Computed values

OFR2 gives Hf1 Sb1 [#194] a calculated band gap of 0.00 eV.
DFT-r2SCAN gives Mg6 S5 Te1 [#5] a mean electron effective mass of 0.30 m_e.
DFT (LDA) predicts that AgCd2GaSe4 [Pm] has a formation energy of -0.34 eV/atom.
HSE06+D3(BJ) gives CH2ClI [#33] (at 2 GPa) a mean electron effective mass of 1.08 m_e.
DFT (LDA) gives Ta2RuPt [Cmmm] (+1.6% uniaxial strain along [001]) a density of states within about 0.2 eV of the Fermi level of 0.549 states/eV per atom.
DFT-PBEsol gives Al1 Mn1 Pd2 [#123] (remark: not the ground state) a formation energy of -0.52 eV/atom.
DFT-HSE06 predicts that TaRu2Co [Pmm2] has a volume of 13.5 Å³/atom.
DFT-r2SCAN predicts that Cr3Ir [Pm-3n] (+3% biaxial strain in the (001) plane) has a density of states within about 0.2 eV of the Fermi level of 1.514 states/eV per atom, an energy relative to the unstrained cell of 32.65 meV/atom and a mean in-plane stress, positive in tension of 13.60 GPa.
HSE06+D3 gives CCl2F2 [Fdd2] a mean electron effective mass of 2.83 m_e.
DFT-HSE06 predicts that LaIr2Zn2 [I4/mmm] has a lowest optical phonon at the zone centre (negative if imaginary) of 50.14 cm⁻¹.
DFT-r2SCAN gives MnSO4 [Cmcm] (-3.6% biaxial strain in the (001) plane, other dimensions held) a lowest optical phonon at the zone centre (negative if imaginary) of 16.20 cm⁻¹.
DFT-r2SCAN predicts that Ni1 Pt1 Si2 [#6] (-1.6% biaxial strain in the (001) plane) has a longest distance from Ni to its first shell of neighbours of 2.863 Å and a strain normal to the (001) plane of 1.633 %.